Simulation summary

PBE gives ordered VSn0.5Ge0.5H in Pmm2, no. 25 a formation energy of -0.01 eV per atom.